{"formula": "Ge(100)-(2×1), with one H on each dimer atom", "case": "band of the rock of CH3 bonded to N (the 3rd highest in wavenumber of 3 such; 6 modes per cell) at the reacting site after the step Ge-H* + Hf(NMe2)4 → Ge-Hf(NMe2)3* + HNMe2, 1.3 nm² cell", "xc": "PBEsol", "remark": "not checked against measurements; the product may have lower forms; rough, from few k-points", "infrared intensity (per cell, summed over both in-plane directions) [km/mol]": 12}
{"formula": "amorphous SiO2 with 4.1 OH per nm²", "case": "band of the antisymmetric deformation of CH3 bonded to N (4 modes per cell) at the reacting site before the step O-H* + O-SiMe2(NMe2)* → (O)2SiMe2* + HNMe2 (earlier: SiMe2(NMe2)2 binds at O-H and loses NMe2 as HNMe2), 1.5 nm² cell", "xc": "PBEsol", "remark": "not checked against measurements; one small patch, and a learned potential made the glass", "infrared intensity (per cell, field normal to the surface) [km/mol]": 7.6}
{"formula": "hydroxyl-covered (0001) face of alpha-Al₂O₃ with 15.3 bridged OH groups/nm²", "case": "band of the Hf-O stretch of O bonded to C and Hf (mixed with the motion of the slab's own bonds; one mode per cell) at the reacting site after the step O-H* + Hf(OMe)4 → O-Hf(OMe)3* + MeOH, slab model with a cell area of 1.4 nm²", "xc": "PBEsol", "remark": "not checked against measurements; the product may have lower forms; less sure, as it couples to atoms that were held; rough, from few k-points", "infrared intensity (per cell, summed over both in-plane directions) [km/mol]": 170}
{"formula": "(NH₂ + H)/Si(100)-(2×1) with one pair on every dimer and all pairs oriented alike along the row", "case": "band of the umbrella of CH3 bonded to Si (3 modes per cell) at the reacting site after the step N-H* + SiMe3(NMe2) → N-SiMe3* + HNMe2, slab model with a cell area of 1.2 nm²", "xc": "r2SCAN+rVV10", "remark": "not checked against measurements; this method's intensities are noisy on Si and Ge, and weak ones by twofold or more; the product may have lower forms", "infrared intensity (per cell, field normal to the surface) [km/mol]": 25}
{"formula": "β-Si₃N₄(0001) with 6.0 NH₂/nm² and 6.0 NH/nm²", "case": "band of the symmetric Si-C stretch of CH3 bonded to Si (mixed with the rock of CH3 bonded to Si; 2 modes per cell) at the reacting site after the step N-H* + SiMe3(NMe2) → N-SiMe2(NMe2)* + CH4, slab model with a cell area of 1.5 nm²", "xc": "PBEsol", "remark": "not checked against measurements; the product may have lower forms; rough, from few k-points", "infrared intensity (per cell, summed over both in-plane directions) [km/mol]": 53}
{"formula": "bare Ru(0001)", "case": "band of the N-H stretch of NH bonded to N and two Ru (one mode per cell) at the reacting site after the step N2H4 → NHNH2* + H* (N2H4 dissociates at a bond to H), 1.0 nm² cell", "xc": "PBEsol", "remark": "not checked against measurements; the product may have lower forms", "infrared intensity (per cell, field normal to the surface) [km/mol]": 3.0}
{"formula": "hydroxylated m-HfO₂(1̄11) with 2.3 terminal and 2.3 bridging OH groups per nm²", "case": "band of the umbrella of CH3 bonded to Si (3 modes per cell) at the reacting site after the step O-H* + SiMe3Cl → O-SiMe3* + HCl, slab model with a cell area of 1.3 nm²", "xc": "rev-vdW-DF2", "remark": "not checked against measurements; the product may have lower forms", "infrared intensity (per cell, field normal to the surface) [km/mol]": 18}